First-principles data

With RPBE ΔSCF on r²SCAN+rVV10 geometries, we obtain for a C atom (bonded to 3 H and Al; one of 2 alike) of intact adsorbed AlMe3 on bare Cu(111) (coverage 1.14 per nm²) (remark: not checked against measurements) a C 1s XPS chemical shift vs. gas-phase Al(CH3)3 (its C bonded to 3 H and Al), corrected by adding the work function of the surface without the adsorbate of -1.88 eV.
With r²SCAN ΔSCF on r²SCAN+rVV10 geometries, we obtain for a C atom (in C5H13OSi; bonded to 3 H and C; one of 2 alike) of the adsorbed product of the step O-SiMe2(NMe2)* + iPrOH → O-SiMe2(OiPr)* + HNMe2 (earlier: SiMe2(NMe2)2 binds at O-H and loses NMe2 as HNMe2) on α-cristobalite SiO₂(101) surface with 4.9 single silanol groups per nm² (surface concentration Γ = 0.61 nm⁻²) (remark: not checked against measurements; the product may have lower forms) a core-level C 1s binding-energy shift (relative to C bonded to 3 H and C in gaseous iPrOH) of -0.03 eV, an initial-state part of the C 1s shift (relative to C bonded to 3 H and C in gaseous iPrOH) of 0.82 eV and a final-state (screening) part of the C 1s shift (relative to C bonded to 3 H and C in gaseous iPrOH) of -0.85 eV.
Calculations on a C atom (in CO; bonded to O, and to 3 W of the surface) of reacted Mo(CO)6 (split into C5MoO5 (on W) and CO (on W)) on uncovered (110) face of tungsten (surface concentration Γ = 0.88 nm⁻²) with RPBE ΔSCF on r²SCAN+rVV10 geometries (remark: not checked against measurements; other products may be lower) yield a chemical shift ΔE_b of the C 1s photoelectron line after adding the work function of the surface without adsorbates, taking C attached to O and Mo in gas-phase Mo hexacarbonyl as zero of -3.21 eV.
Calculations on a C atom (bonded to O and Mo; C-O 1.14 Å, C-Mo 2.07 Å; one of 3 alike) of intact adsorbed Mo(CO)6 on bare Si(100), with buckled dimers (p(2×2)) (coverage 0.85 per nm²) with PBEsol ΔSCF on r²SCAN+rVV10 geometries (remark: not checked against measurements; at best metastable, as a reacted form is lower; less sure, as electrons probably drifted into a level that the hole pulls down) yield a core-level C 1s binding-energy shift (relative to C bonded to O and Mo in gaseous hexacarbonylmolybdenum) of -1.34 eV.
Calculations on a C atom (bonded to 2 H, and to 2 Ni and Al of the surface) of intact adsorbed CH2 on clean (110)-oriented NiAl surface (surface concentration Γ = 1.08 nm⁻²) with RPBE ΔSCF on r²SCAN+rVV10 geometries (remark: not checked against measurements) yield a ΔE_B(C 1s) relative to C bound to 4 H in CH₄(g), with the adsorbate-free work function φ added to the Fermi-referenced E_B of -3.12 eV.
With r²SCAN ΔSCF on HSE06 geometries, we obtain for a C atom (bonded to 3 Si at 1.79 Å; 0.0 Å from the defect's centre; 1.2 Å into the 4H-SiC from the interface) at a C dangling bond (backed by three Si) (charge -1; 1.2 Å into the 4H-SiC from the interface) in a stack of SiO2 on 4H-SiC(1-100) (remark: atoms' shifts narrowly missed their lab check; one small model of the interface) a C 1s XPS peak shift toward higher binding energy relative to the mean line inside defect-free 4H-SiC of -2.12 eV.
Calculations on a C atom (in C2H3O2; bonded to 2 O and C) of reacted acetic acid (split into C2H3O2 (on In and Zn) and H (on O)) on clean a-InGaZnO₄ slab (surface concentration Γ = 0.86 nm⁻²) with HSE06 ΔSCF on r²SCAN+rVV10 geometries (remark: not checked against measurements; one small patch, and a learned potential made the glass; other products may be lower; less sure, as electrons probably drifted into a level that the hole pulls down) yield a chemical shift ΔE_b of the carbon 1s binding energy relative to carbon bonded to 2 oxygen atoms and to carbon in AcOH vapour of -0.35 eV.
Calculations on a C atom (in C4F3; bonded to F and 2 C) of reacted hexafluorobutadiene (split into C4F3 (on Si and Ti) and 3 × F (on Ti)) on bare (001) surface of C54-TiSi₂ (surface concentration Γ = 0.64 nm⁻²) with PBEsol ΔSCF on r²SCAN+rVV10 geometries (remark: not checked against measurements; the thin slab distorts; the surface is metastable, as it has a lower form; other products may be lower) yield a core-level C 1s binding-energy shift (relative to C bonded to 2 C and F in gaseous C4F6, after adding the adsorbate-free surface's work function) of -4.09 eV.
Calculations on a C atom (bonded to 3 H and C; C-C 1.48 Å) of intact adsorbed acetylacetone (enol) on clean α-Al₂O₃(0001) surface (surface concentration Γ = 0.73 nm⁻²) with PBEsol ΔSCF on r²SCAN+rVV10 geometries (remark: not checked against measurements; at best metastable, as a reacted form is lower) yield a C 1s XPS chemical shift vs. C bonded to 3 H and one C (1.50 Å bond to its heavy neighbor) in gaseous acetylacetone of -0.29 eV.
With RPBE ΔSCF on r²SCAN+rVV10 geometries, we obtain for a C atom (in CH2; bonded to 2 H, and to 3 Mo of the surface) of the adsorbed product of the step Me* → CH2* + H* (earlier: Me is adsorbed alone) on bare Mo(110) (coverage 0.89 per nm²) (remark: not checked against measurements; the product may have lower forms) a ΔE_B(C 1s) relative to C bound to 4 H in CH₄(g), with the adsorbate-free work function φ added to the Fermi-referenced E_B of -2.95 eV.
Calculations on a C atom (in C6H4N3; bonded to N and 2 C; one of 2 alike) of reacted benzotriazole (split into C6H4N3 (on Zr) and H (on O)) on hydroxylated (1̄11) surface of monoclinic ZrO₂ with 4.5 bridging OH groups per nm² (surface concentration Γ = 0.75 nm⁻²) with PBEsol ΔSCF on r²SCAN+rVV10 geometries (remark: not checked against measurements; other products may be lower) yield a core-level C 1s binding-energy shift (relative to C bonded to N and 2 C in gaseous benzotriazole, 1.36, 1.39 and 1.41 Å from its heavy neighbours) of -1.60 eV.
Calculations on a C atom (in C10H9Ru; bonded to H, 2 C and Ru; one of 7 alike) of the adsorbed product of the step RuCp2 → C10H9Ru* + H* (RuCp2 dissociates at a C-H bond of a ring) on bare Ru(0001) (coverage 0.99 per nm²) with PBEsol ΔSCF on r²SCAN+rVV10 geometries (remark: not checked against measurements; the product may have lower forms; the hole is probably overscreened in this small cell; a charge-transfer final state, so the main line may lie higher) yield a ΔBE(C 1s) vs. C bonded to H, 2 C and Ru in RuCp2(g) after adding Φ of the adsorbate-free surface of -0.13 eV.
Calculations on a C atom (bonded to 3 F and C; one of 2 alike) of intact adsorbed hexafluoroacetylacetone (enol) on Ir(111) surface with a 1/4 ML (2×2) oxygen overlayer in fcc hollow sites (surface concentration Γ = 0.98 nm⁻²) with PBEsol ΔSCF on r²SCAN+rVV10 geometries (remark: not checked against measurements; a bond of the surface opens) yield a core-level C 1s binding-energy shift (relative to C bonded to 3 F and C in gaseous Hhfac, 1.34, 1.34, 1.34 and 1.52 Å from its heavy neighbours, after adding the adsorbate-free surface's work function) of -1.82 eV.
Calculations on a C atom (bonded to H, 2 C and Co; one of 2 alike) of intact adsorbed CoCp(CO)2 on clean (100)-oriented TiN surface (surface concentration Γ = 0.86 nm⁻²) with PBEsol ΔSCF on r²SCAN+rVV10 geometries (remark: not checked against measurements; partly dissociated, with a bond stretched by over 18%) yield a core-level C 1s binding-energy shift (relative to C bonded to H, 2 C and Co in gaseous CoCp(CO)2, after adding the adsorbate-free surface's work function) of -3.65 eV.
Calculations on a defect pair of C incorporated on the O sublattice and H in an interstitial position (C_O–Hᵢ) in monoclinic Ga₂O₃ (charge -1, on the O site with 3 Ga at 1.84 to 1.94 Å, atom: C with 1 H at 1.08 Å and 3 Ga at 1.88 to 1.95 Å, part of the defect) with r²SCAN ΔSCF (remark: such values missed their lab check; less sure, as charge may have moved towards the hole) yield a C 1s XPS chemical shift vs. interstitial C (q = +4) of -10.89 eV and a core-hole screening contribution to the C 1s binding-energy shift with respect to the carbon interstitial with charge +4 of -0.95 eV.
With RPBE ΔSCF on r²SCAN+rVV10 geometries, we obtain for a C atom (bonded to O and Cr, and to 2 Ru and Al of the surface; one of 4 alike) of intact adsorbed Cr(CO)6 on bare RuAl(110) (coverage 1.00 per nm²) (remark: not checked against measurements; at best metastable, as a reacted form is lower) a C 1s BE shift (adsorbate-free surface WF added, ref. C bound to O and Cr in Cr(CO)₆ gas) of -3.38 eV.
Calculations on a C atom (bonded to H, 2 C and Ru; one of 8 alike) of intact adsorbed RuCp2 on clean β-Si₃N₄(0001) slab (surface concentration Γ = 0.67 nm⁻²) with r²SCAN ΔSCF on r²SCAN+rVV10 geometries (remark: not checked against measurements; the surface is metastable, as it has a lower form; partly dissociated, with a bond stretched by over 18%) yield a core-level C 1s binding-energy shift (relative to C bonded to H, 2 C and Ru in gaseous RuCp2) of 1.32 eV, an initial-state part of the C 1s shift (relative to C bonded to H, 2 C and Ru in gaseous RuCp2) of 2.43 eV and a final-state (screening) part of the C 1s shift (relative to C bonded to H, 2 C and Ru in gaseous RuCp2) of -1.11 eV.
With PBEsol ΔSCF on r²SCAN+rVV10 geometries, we obtain for a C atom (bonded to 2 H and 2 C) of intact adsorbed EtCOOH on adsorbate-free (111) surface of CoSi₂ with Si/Co/Si as its top three atomic layers (surface concentration Γ = 0.91 nm⁻²) (remark: not checked against measurements; at best metastable, as a reacted form is lower; the hole is probably overscreened in this small cell; a charge-transfer final state, so the main line may lie higher) a core-level C 1s binding-energy shift (relative to C bonded to 2 H and 2 C in gaseous EtCOOH, after adding the adsorbate-free surface's work function) of -0.16 eV.
With r²SCAN ΔSCF on r²SCAN+rVV10 geometries, we obtain for a C atom (in C2H6N; bonded to 3 H and N; C-N 1.47 Å) of the adsorbed product of the step SiMe3(NMe2) → SiMe3* + NMe2* on clean m-HfO₂(1̄11) (surface concentration Γ = 0.76 nm⁻²) (remark: not checked against measurements; the product may have lower forms) a ΔE_B(C 1s) relative to C bound to one N and 3 H in gaseous (CH3)3SiN(CH3)2 of -1.14 eV, an initial-state C 1s binding-energy shift vs. C bound to 3 H and N in gas-phase (dimethylamino)trimethylsilane (DMATMS) of 0.24 eV and an electronic relaxation component of the C 1s core-electron binding energy (CEBE) shift from C coordinated by 3 H and one N in gas-phase N,N-dimethyltrimethylsilylamine of -1.38 eV.
With PBEsol ΔSCF on r²SCAN+rVV10 geometries, we obtain for a C atom (in C2H5O2; bonded to H, 2 O and C) of reacted acetic acid (turned into C2H5O2 (with H from the slab, on Si)) on (2×1)-reconstructed Si₀.₅Ge₀.₅(100) with each dimer atom capped by a single H (surface concentration Γ = 0.82 nm⁻²) (remark: not checked against measurements; one random arrangement of the alloy; other products may be lower) a chemical shift ΔE_b of the carbon 1s binding energy relative to carbon bonded to 2 oxygen atoms and to carbon in AcOH vapour of -2.67 eV.
With HSE06 ΔSCF on r²SCAN+rVV10 geometries, we obtain for a C atom (bonded to 3 H and N; one of 6 alike) of intact adsorbed ZrCp(NMe2)3 on clean (100)-oriented MgO surface (surface concentration Γ = 0.71 nm⁻²) (remark: not checked against measurements; a bond of the surface opens) a shift in C 1s binding energy from that of C bonded to 3 H and N in tris(dimethylamido)cyclopentadienylzirconium vapour of -0.63 eV.
With PBEsol ΔSCF on r²SCAN+rVV10 geometries, we obtain for a C atom (bonded to 3 H and Al) of intact adsorbed AlMe2Cl on uncovered (111) face of rhodium (surface concentration Γ = 1.01 nm⁻²) (remark: not checked against measurements; partly dissociated, with a bond stretched by over 18%; at best metastable, as a reacted form is lower) a C 1s binding energy shift relative to C bonded to 3 H and Al in gas-phase AlMe2Cl, with the work function of the adsorbate-free surface added of -1.67 eV.
With HSE06 ΔSCF on r²SCAN geometries, we obtain for Zn incorporated on the Si sublattice (Zn_Si) in 4H-SiC (4H polytype, charge -2, on the Si site with 4 C at 1.89 to 1.90 Å, atom: C with 3 Si at 1.82 Å and 1 Zn at 2.03 Å, 2.0 Å from the defect) (remark: such values missed their lab check) a C 1s BE shift referenced to the same crystallographic site in the pristine host of -1.81 eV and a C 1s core-level shift with respect to the site-averaged pristine bulk value of -1.78 eV.